Computed values

| Formula | Space group | System | Functional | Remark | Result |
|---|---|---|---|---|---|
| •Ge≡O3 defect near the GeO2/Ge(001) interface | - | 3.7 Å into the amorphous GeO2 from interface 2, total charge 0, reaction: Ge• + HCl → Ge-Cl + H | HSE | one path at one site in one model; the released atom ends up bonded, not free; an end point may not be fully relaxed; more than one step, with one saddle converged; not checked against measurements | energy of the transition state relative to the neutral dangling bond alone and HCl in the gas 1.38 eV |
| splitting of chemisorbed SiHF into adsorbed SiF and a hydrogen adatom on Si-terminated NiSi2(111) | - | - | harmonic transition-state theory on rev-vdW-DF2 | this method missed its lab check on barriers | log10 of the forward rate constant in s⁻¹ (200 °C) 9.2; log10 of the forward rate constant in s⁻¹ (300 °C) 9.9; log10 of the forward rate constant in s⁻¹ (400 °C) 10.4; log10 of the backward rate constant in s⁻¹ (300 °C, per site at unit coverages) 10.3 |
| the reaction CH2CHCHCH* + O* → CH2CHCCH* + OH* on Ru(10-15) | - | - | harmonic transition-state theory on RPBE//rev-vdW-DF2 | - | log10 of the forward rate constant in s⁻¹ (200 °C, per site at unit coverages) -4.1; log10 of the forward rate constant in s⁻¹ (300 °C, per site at unit coverages) -1.1; log10 of the forward rate constant in s⁻¹ (400 °C, per site at unit coverages) 1.0; log10 of the backward rate constant in s⁻¹ (300 °C, per site at unit coverages) -2.1 |
| gas-phase reaction WI6 + H2O → WI5(OH) + HI | - | - | ωB97M-V//PBE0-D3(BJ) | not checked against measurements | reaction enthalpy at 298 K -28.9 kJ/mol; Gibbs energy of reaction at 298 K and 1 bar -35 kJ/mol; Gibbs energy of reaction at 500 K and 1 bar -41 kJ/mol; Gibbs energy of reaction at 700 K and 1 bar -47 kJ/mol |
| clean Mo(110) surface | - | surface Mo atom (bonded to 10 Mo, and to C and S of the adsorbate; 0.2 Å above the adsorbate-free surface's top heavy atom) beside reacted thiophene (rearranged), surface coverage 0.89 nm⁻² | RPBE ΔSCF on r²SCAN+rVV10 geometries | its lab check passed, but had no case like this; other products may be lower | core-level Mo 3d5/2 binding energy (from the Fermi level, calibrated to one measured line) 227.77 eV; core-level Mo 3d5/2 binding-energy shift (relative to the substrate's own line) -0.12 eV |
| H-terminated Si(001)-(2×1) except at the reaction site | - | reaction SiH3CH3(g) → SiH2CH3* + H* (dissociative adsorption) at the two atoms of one dimer (bare Si and bare Si), 2.36 nm² simulation cell | HSE06-D3(BJ)//r²SCAN+rVV10 with a ωB97M-V cluster correction | not checked against measurements | adsorption energy before reaction (negative if bound) -0.54 eV; reaction energy (from the separated reactants to the product) -2.46 eV |
| a-SiO2 in the dried state (surface concentration of free OH: 1.4/nm²) with Si sites that are strained and exposed | - | reaction SnCl4 → SnCl3* + Cl*, 1.45 nm² periodic slab model | ωB97M-V//r²SCAN+rVV10 | not checked against measurements; one patch of a glass that a learned potential made; the slab has a lower form | reaction energy (from the separated reactants to the adsorbed products) -1.32 eV |
| the aqueous equilibrium [Ni(C3H4N2)(H2O)5]²⁺ ⇌ [Ni(C3H4N2)(OH)(H2O)4]⁺ + H⁺ | - | ligand, in any protonation state: imidazole | PBE0-D3(BJ)/SMD//B3LYP-D4 with 12 explicit outer waters | the same calculation in ωB97M-V/SMD missed its lab check; the method's mean absolute error on like measurements is 2.2 log units | pKa at 25 °C 5.6 |
| amorphous In-Zn-O with In:Zn = 1:3 | - | O atom (bonded to 1 In and 3 Zn; 2.96 Å from the defect) at an O vacancy (charge +2; the missing O was bonded to 1 In and 3 Zn; nearest metals Zn at 1.7 Å, In at 2.0 Å, Zn at 2.6 Å, Zn at 3.1 Å and Zn at 3.2 Å) | r²SCAN | such values missed their lab check; a learned potential made the glass | quadrupole coupling C_Q of ¹⁷O 2.93 MHz; field-gradient asymmetry η 0.61 |
| Si substituting for Ni at the coincidence interface of Si-terminated NiSi2(111) with Si-terminated 3C-SiC(111) | - | 1 antisite/1.13 nm², 9:13 surface-cell match, twist angle 13.9°, strain in SiC of 2.9% and 2.9% | RPBE | the same calculation in r2SCAN missed its lab check; an idealized interface, with no sites tried inside the SiC; the conductor would break within itself first; includes a transfer of charge that parted faces wouldn't have | Rice-Wang change in the work of separation per antisite atom (negative if embrittling) (antisite atom on the SiC fracture surface) -1.13 eV |
| amorphous indium gallium zinc oxide (In:Ga:Zn = 4:1:1 in atomic ratio) with interstitial hydrogen | - | site average | DD-PBE0 | a learned potential made the glass; not checked against measurements; in r2SCAN it would probably ionise first at some sites | lowest single-hop barrier (charge -1, H moves among the metals) 0.89 eV |
| Al7N8Sc | Cm | Ni at an interstitial site, alloy with ordered site occupancies | G₀W₀@r²SCAN + r²SCAN relaxation energies | a lower state may be missing; less sure for a partly filled d or f shell; a charge may not be stable; the host's gap may be too narrow; not converged with the cell's size; not checked against measurements | transition level above valence band (0/-1) 5.48 eV; transition level above valence band (-1/-2) 5.39 eV |
| gas-phase reaction ZnHMe → ZnMe + H | - | - | ωB97M(2)//PBE0-D3(BJ) | - | bond dissociation enthalpy at 298 K 335.3 kJ/mol |
| breakdown of B2 already adsorbed on mixed aluminum/scandium-terminated Al3Sc(111) into 2 adsorbed boron atoms | - | - | rev-vdW-DF2 | not checked against measurements; the surface itself rearranges; an adsorbed atom has sunk below the surface | reaction energy (each species adsorbed separately) 0.92 eV |
| amorphous In-Zn-O with In:Zn = 2:1 | - | Zn atom (bonded to 4 O; 3.46 Å from the defect) at an O vacancy holding two H (charge 0; as two H on metals; the missing O was bonded to 2 In and 2 Zn; nearest metals In at 2.1 Å, Zn at 2.2 Å, Zn at 2.3 Å, In at 2.3 Å and Zn at 3.3 Å) | LAK on r²SCAN geometries | such values missed their lab check; a learned potential made the glass | quadrupole coupling C_Q of ⁶⁷Zn 39.1 MHz |
| gas-phase reaction PtMe2(tmeda) → PtMe(tmeda) + Me | - | tmeda: tetramethylethylenediamine | a collision-limit estimate on r²SCAN-D4//PBE0-D3(BJ) | not checked against measurements | log10 of an upper bound on the high-pressure rate constant in s⁻¹ (200 °C) -12.9; log10 of an upper bound on the high-pressure rate constant in s⁻¹ (300 °C) -7.3; log10 of an upper bound on the high-pressure rate constant in s⁻¹ (400 °C) -3.3 |
| amorphous-phase InGaZnO4 | - | Ga atom (with a share of the trapped electrons; neighbours O at 1.81, 1.86 and 1.92 Å; nearest metal In at 2.59 Å; 2.5 Å from the defect) at interstitial H (charge -1; as a hydroxyl; nearest metals Zn at 2.4 Å, Zn at 2.5 Å, Ga at 2.5 Å, Ga at 2.5 Å and In at 2.8 Å) | r²SCAN | not checked against measurements; a learned potential made the glass; metals trap two of the electrons, and in HSE06 such forms are almost never as stable as charge +1; without the cell's charged background, about 0.2 eV higher per unit of positive charge; with the core hole its sign may differ | initial-state Ga 1s binding-energy shift (relative to its element's mean in the defect-free film) 0.08 eV; initial-state Ga 1s binding-energy shift (relative to the same atom without the defect) 0.13 eV |
| aminated monoclinic HfO2(001), with 3.8 bridging NH2 and 3.8 bridging OH per nm² | - | reaction N-H* + MoO2Cl2 → N-MoO2Cl* + HCl (first ligand exchange), 1.06 nm² simulation cell | r²SCAN+rVV10 | this method missed its lab check on barriers; a higher saddle may lie on the way; a lower path may exist | activation barrier (from the adsorbed state) 1.63 eV; transition-state energy (relative to the separated reactants) -0.29 eV; reverse barrier (from an intermediate) 0.95 eV; overall barrier (largest rise from any state to a later one, desorption included) 2.11 eV |
| RhI(CO)3(g) dissociating to RhI(CO)2(g) and CO(g) | - | - | B2GP-PLYP-D3(BJ)//ωB97X-D3(BJ) | not checked against measurements | bond dissociation energy at 0 K 1.53 eV |
| gas-phase reaction SnHMe3 → SnHMe2 + Me | - | - | r²SCAN-D4//PBE0-D3(BJ) | - | bond dissociation enthalpy at 298 K 265.4 kJ/mol |
| gaseous Mo(N(CH3)2)4 | - | - | PBE0-D3(BJ) | - | dipole moment 0.00 D; HOMO energy -3.98 eV; theoretical HOMO-LUMO gap 3.64 eV; zero-point energy 857.1 kJ/mol; standard entropy at 298 K 586 J/(mol K) |
| the (33-61) twin boundary in WC-type MoP | - | - | PBEsol + Landauer transport | the same calculation in r2SCAN missed its lab check on pure metals' clean boundaries | specific resistance 2.43 fΩ m²; mean electron reflection probability 60.3 %; Landauer conductance per area 0.2479 ×10¹⁵ S/m² |
| gaseous B2Cl4 | - | name: diboron tetrachloride | ωB97M-V//ωB97X-D3(BJ) | - | vertical ionization energy 10.68 eV; adiabatic ionization energy 9.92 eV; adiabatic electron affinity 1.82 eV |
| the gas-phase reaction cyclo[C(CH3)CH2CH2CHCHCH] → cyclo[C(CH3)CH2CHCHCHCH] + H | - | - | CCSD(T)//PBE0-D3(BJ) | - | reaction enthalpy at 298 K 316.9 kJ/mol |